Crystal; Space group; System; Functional; Surface formation energy [J/m²]
tetragonal K5Sr2Bi3(100) surface; I4/mmm; t_film = 5.7 Å; DFT (PBEsol); 0.3